CHOH(a) → CH(a) + OH(a) on the ruthenium (0001) surface was studied in rev-vdW-DF2 (remark: this method missed its lab check), where its activation barrier from the adsorbed reactant equals 0.36 eV.

H abstraction from adsorbed SiHOC(CH3)(CHC(CH3)(O)), giving SiOC(CH3)(CHC(CH3)(O))* + H*, on Mo(321) was studied in r²SCAN+rVV10//rev-vdW-DF2 (remark: the same calculation in rev-vdW-DF2 missed its lab check), where its activation barrier from the adsorbed reactant equals 0.04 eV.